First-principles data

Within transition-state theory on r2SCAN+rVV10, the reaction O-H* + MoO2Br2 → O-MoOBr2(OH)* on β-Si₃N₄(0001) with 6.0 OH/nm² and 6.0 NH/nm² (cell footprint 1.50 nm², gas pressure set to 10 Pa) (remark: this method missed its lab check on sticking probabilities; a lower path may exist; the product can fall back, so it assumes a further step that takes 1 s; the slab has a lower form; with estimated vibrations) is found to have a log10 of the net rate per site in s⁻¹ at 150 °C, ignoring competing reactions of -6.7, a log10 of the net rate per site in s⁻¹ at 250 °C, ignoring competing reactions of -7.8, a log10 of the net rate per site in s⁻¹ at 350 °C, ignoring competing reactions of -8.7 and a log10 of the net rate per site in s⁻¹ at 450 °C, ignoring competing reactions of -9.4.

Within GGA-PBEsol, Co substituting for Si at the B20 CoSi(001)/O-terminated α-quartz SiO₂(0001) coincidence interface (interface supercell with 8:7 surface cells, twist 0°, SiO₂ strain components 2.9% and 1.8%, 1 antisite atom per 1.54 nm²) (remark: not checked against measurements; an idealized interface, with no sites tried inside the SiO2; the partner has distorted; the host has moments that may be an artifact; the interface was relaxed in a higher electronic state) is found to have a lowest segregation energy, referenced to a substitutional site in bulk CoSi (negative values favour segregation) of -0.30 eV.

Within ωB97M-V/SMD//B3LYP-D4, Si–O bond cleavage in Si(OH)₂F-OSi(OH)₃ (a cluster model of SiO₂) by OH⁻ in aqueous solution (associative pathway, 2 additional explicit waters, etchant concentration 1 mol/L) (remark: this method missed its lab check; the change with temperature is unreliable) is found to have an activation free energy at 80 °C (largest rise from the reactants or any earlier minimum) of 42.6 kJ mol⁻¹ and a log10 of the reaction rate per bond in 1/s from the Eyring equation at 80 °C with 1 M etchant of 6.6.

a 2-atom Ru cluster on CH₃-terminated Si(111), with one CH₃ per top-layer Si atom (adsorption only, no surface reaction) was studied in rev-vdW-DF2 (remark: the same calculation in r2SCAN+rVV10 missed its lab check; may include a change of the surface itself; a much lower form may have been missed; rests on an intact structure that is metastable against reacting with the surface; the flat form isn't level), where its energy of the heaped or upright form less the flat-lying form equals -0.01 eV.

Within r2SCAN+rVV10, a t-Hf₀.₅Zr₀.₅O₂ (100) slab in vacuum (P42/nmc, 6 cation layers) (indexing cell: 3.6 × 3.6 × 5.2 Å, cation order: alternating Hf/Zr planes, adsorbates: none) (remark: not checked against measurements; the film left that phase as it relaxed, and what it became depends on the search) is found to have a slab energy in excess of the bulk crystal divided by the total area of both surfaces of 1.558 J m⁻², a ΔE vs. bulk monoclinic (P21/c) of 695.6 meV per cation and a magnitude of the vacuum-level step across the film of 0.00 eV.

LiCu2Si (Fm-3m) (r2SCAN structure) was studied in LAK + Boltzmann transport with a constant mean free path (remark: not checked against measurements), where its transverse orbital magnetoresistance Δρ/ρ at Bλ = 100 T nm (averaged over three axes) equals 0.58 %, its transverse orbital magnetoresistance Δρ/ρ at Bλ = 1000 T nm (averaged over three axes) equals 17 %, its orbital Δρ/ρ (B ∥ I, three-axis average, Bℓ = 100 T nm) equals 0.29 % and its orbital Δρ/ρ (B ∥ I, three-axis average, Bℓ = 1000 T nm) equals 12 %.

MoCl5 adsorbed on a full inhibitor layer of N,N-dimethylaniline (bound by PhNMe2 → C8H10N* + ½ H2; 2.0 per nm²) on clean tungsten (110) surface (1.48 nm² supercell) was studied in transition-state theory on r2SCAN+rVV10 (remark: not checked against measurements; the adsorbed precursor is ionized, so this holds only at about one per cell; with estimated vibrations), where its Arrhenius activation energy of molecular desorption at 400 °C equals 2.64 eV, its log10(A_des / s⁻¹) for molecular desorption at 400 °C equals 16.8, its log10 of the molecular desorption rate constant in s⁻¹ at 250 °C equals -8.6, its log10 of the molecular desorption rate constant in s⁻¹ at 400 °C equals -2.9 and its log10 of the molecular desorption rate constant in s⁻¹ at 550 °C equals 0.7.

Within HSE06 on r2SCAN geometries, an In atom (bonded to 5 O; 3.81 Å from the defect) at an O vacancy holding one H (charge -1; as H on metal; the missing O was bonded to 3 In and 1 Ga; nearest metals Ga at 2.0 Å, In at 2.3 Å, In at 2.3 Å, In at 2.8 Å and Zn at 3.5 Å) in amorphous In-Ga-Zn-O (In:Ga:Zn = 3:2:1) (remark: such values missed their lab check, which had only other elements; a learned potential made the glass; it may ionize in a larger cell; metals trap two of the electrons, and in HSE06 such forms are almost never as stable as charge +1; includes a lasting rearrangement of the glass) is found to have a quadrupole coupling constant C_Q of ¹¹⁵In of -240 MHz.

Within LC-ωPBE-D3(BJ)/SMD//B3LYP-D4, the aqueous cleavage of the Si-N bond of Si(NHSiH3)2(OH)-NHSiH3 (a cluster model of silicon nitride) by water (helped by F⁻) (3 further explicit waters, etchant at 1 mol/L, associative path) (remark: this method missed its lab check) is found to have a free energy of the product complex with respect to the isolated reactants at 25 °C of -10.2 kJ mol⁻¹.

Within B2GP-PLYP-D3(BJ)//ωB97X-D3(BJ), the gas-phase dissociative ionization e⁻ + TiOBr → TiO⁺ + Br + 2 e⁻ (remark: not checked against measurements) is found to have a thermodynamic threshold energy at 0 K of 10.81 eV.

Within RPBE//r2SCAN+rVV10, the removal of one surface atom as InCl3(g) on initially clean InP(110) with 8.2 adsorbed HCl molecules per nm² (1.47 nm² surface cell) (remark: not checked against measurements; a rebuilt layer, which a real surface needn't reach; an upper bound) is found to have a removal energy at the easiest site found, with any ligands taken from the surface of 0.72 eV.

the gas-phase reaction Hf(OtBu)4 + H2O → Hf(OH)(OtBu)3 + tBuOH was studied in transition-state theory on ωB97M-V//PBE0-D3(BJ) (remark: not checked against measurements; the saddle lies below the separated products; the reactants first form a complex; the barrier from the reactants' complex may be much higher), where its log10 of the rate per molecule in s⁻¹ at a co-reactant partial pressure of 100 Pa and 200 °C equals 0.9, its log10 of the rate per molecule in s⁻¹ at a co-reactant partial pressure of 100 Pa and 300 °C equals 0.7 and its log10 of the rate per molecule in s⁻¹ at a co-reactant partial pressure of 100 Pa and 400 °C equals 0.6.

Within r2SCAN-D4//ωB97X-D3(BJ), the gas-phase DEA pathway of W(CO)₄(PF₃) with W(CO)₃(PF₃)⁻ as the ionic fragment and CO as the neutral fragment (remark: not checked against measurements) is found to have a thermodynamic threshold energy at 0 K of -0.14 eV.

Within HSE, interstitial nickel (Niᵢ) in ferroelectric lithium metaniobate (remark: a lower state may be missing; less sure for a partly filled d or f shell; a charge may not be stable; the host's gap is unsure; this method missed its lab check) is found to have a (4+/3+) thermodynamic transition level above the valence band edge of 1.55 eV, a (4+/3+) thermodynamic transition level below the conduction band edge of 3.68 eV, a (3+/2+) thermodynamic transition level above the valence band edge of 1.59 eV, a (3+/2+) thermodynamic transition level below the conduction band edge of 3.64 eV, a (2+/+) thermodynamic transition level above the valence band edge of 4.40 eV and a (2+/+) thermodynamic transition level below the conduction band edge of 0.83 eV.

Si on In's site next to interstitial O in bixbyite In2O3 (Ia-3) (in its lowest form at each charge) was studied in DD-r2SCAN (remark: not checked against measurements), where its V_rel (q = +1, EF = VBM) equals -3.9 Å³, its trace of the relaxation volume tensor for q = +1, EF at the CBM equals 1.8 Å³, its (dE_f/dε_∥)_min over orientations, (001) biaxial strain, tension positive, q = +1, EF = E_VBM equals 17 meV/%, its (dE_f/dε_∥)_max over orientations, (001) biaxial strain, tension positive, q = +1, EF = E_VBM equals 84 meV/%, its dE_f/dε for uniaxial stress ∥ [110] (ε > 0 in tension, q = +1, EF = E_VBM, min. over orientations) equals -39 meV/% and its maximum strain derivative of the defect formation energy over orientations, uniaxial tension along [110], charge state +1, Fermi level at the VBM equals 63 meV/%.

A surface Al atom (bonded to 6 Ru and 2 Al, and to F of the adsorbate; level with the adsorbate-free surface's top heavy atom; one of 2 alike) beside reacted F2 (split into 2 × F (on Al and Ru)) on clean RuAl(110) (surface coverage 1.00 nm⁻²) was studied in r2SCAN ΔSCF on r2SCAN+rVV10 geometries (remark: its lab check passed, but had no case like this; other products may be lower), where its XPS chemical shift of Al 2p3/2 from the substrate component equals 0.70 eV, its Al 2p3/2 XPS shift due to initial-state effects, measured from the substrate's own peak equals 0.67 eV and its core-hole screening contribution to the Al 2p3/2 BE shift relative to the substrate signal equals 0.03 eV.

Within rev-vdW-DF2, the surface dissociation step CH₂CHC* + * → CHCHC* + H* on Al/Sc-terminated Al₃Sc(111) is found to have a C-H bond length in the transition state (breaking bond) of 1.55 Å, an imaginary frequency of the transition state (magnitude, rigid slab) of 813 cm^-1, a net QTAIM charge on the adsorbate in the transition state of -2.85 e and a zero-point vibrational energy correction to the forward reaction barrier of -0.14 eV.

Within ωB97X-D3(BJ), the reactant complex of the gas-phase ligand exchange WOCl4 + SiH(CH3)3 → WH(O)Cl3 + SiCl(CH3)3 (singlet) is found to have a ΔS(298 K, 1 bar) relative to separated reactants of -154.1 J/(mol K) and a Hirshfeld fragment charge (first reactant) of -0.08 e.

Within PBEsol + transition-state theory with r2SCAN vibrations, Al₈Mo₃ (C2/m) (exact stoichiometry, axes chosen so that β = 101°) (remark: the same calculation in r2SCAN missed its lab check on diffusion in compounds; a lower path may exist) is found to have an Ea(Df.u., ∥ c, 300 °C) for net transport of whole formula units, non-tracer of 5.01 eV, a log10 of the mass-transport (not tracer) diffusion coefficient of whole formula units in cm²/s at 100 °C along the c axis of -67.2, a log10 of the mass-transport (not tracer) diffusion coefficient of whole formula units in cm²/s at 300 °C along the c axis of -43.7 and a log10 of the mass-transport (not tracer) diffusion coefficient of whole formula units in cm²/s at 400 °C along the c axis of -37.2.

Within HSE, nitrogen on the oxygen site neighboring nitrogen on the oxygen site (NO–NO) in β-gallium sesquioxide (C2/m) (charge +1, spin 1/2, on the O site with 3 Ga at a mean 1.87 Å and the O site with 3 Ga at a mean 1.87 Å, about C2h symmetry, nucleus: N with 1 N at 1.37 Å and 3 Ga at 1.97 to 2.30 Å, part of the defect and with the most spin, mean of 2 alike) (remark: this charge is never the stable one) is found to have a l = 1 component of the spin population in the atom's PAW sphere of 0.253 electrons.

Within scalar-relativistic r2SCAN, the aluminum–yttrium neutral-atom pair in isolation (lowest-lying state found, rV(r)/(Z_1Z_2) in atomic units) (remark: not checked against measurements) is found to have a screening function at an interatomic distance of 1.1 Å of 0.0110, a screening function at an interatomic distance of 1.2 Å of 0.00813, a screening function at an interatomic distance of 1.3 Å of 0.00587, a screening function at an interatomic distance of 1.4 Å of 0.00421, a screening function at an interatomic distance of 1.5 Å of 0.00302 and a screening function at an interatomic distance of 1.6 Å of 0.00216.

An O atom (bonded to 2 In and 2 Zn; 3.71 Å from the defect) at interstitial H (charge -1; as H on metal; nearest metals In at 1.7 Å, Zn at 2.5 Å, Ga at 2.7 Å, Ga at 2.7 Å and Ga at 3.6 Å) in amorphous InGaZnO₄ generated with a cooling rate of 3 K/ps was studied in r²SCAN (remark: not checked against measurements; a learned potential made the glass; usually not the lowest form at this charge; includes a lasting rearrangement of the glass; without the cell's charged background, about 0.2 eV higher per unit of positive charge; with the core hole its sign may differ), where its initial-state O 1s core-level binding energy shift relative to the O average in the defect-free film equals -0.19 eV and its initial-state ΔBE(O 1s) vs. the same atom without the defect equals 0.07 eV.

AlMe2(OiPr) adsorbed on bare AlN(10-10) (0.59 intact molecules per nm²) was studied in HSE06-D3//r2SCAN+rVV10 (remark: not checked against measurements; counts from the monomer, though the vapour can be largely dimers; at best metastable, as a reacted form is lower in r2SCAN+rVV10), where its E_ads (negative for stable adsorption) equals -4.35 eV.

Within GGA-PBEsol, cubic (B1) Al₀.₇₅Sc₀.₂₅N with 18.8% Be on the cation sublattice and 6.25% compensating vacancies on the N sublattice (stress-free, Al₂₇Sc₁₂Be₉N₄₅ SQS supercell, one configuration) (remark: not checked against measurements) is found to have a lattice parameter a of 4.168 Å.